Computed values

formula & symmetry & case & theory & remark & DOS within ~0.2 eV of E$_F$ [states/eV per atom] \\
\hline
Ge$_3$SSe$_5$ & P31m & using the Pt$_3$SSe$_5$ cell parameters & vdW-DF2 & - & 0.456 \\
HfPo & P6$_3$/mmc & - & DFT (r2SCAN) & doubtful: the average over energy may be far from the value at the Fermi level itself, and can even change the other way & 0.293 \\